formula  symmetry  case  theory  result
orthorhombic ZrAsP  Pnma  (101) facet  r2SCAN meta-GGA  surface energy γ 1.16 J/m2
rhombohedral KInS$_2$ (potassium indium sulfide)  R$\bar{3}$m  -  r2SCAN meta-GGA  net spin moment 0.00 μB/atom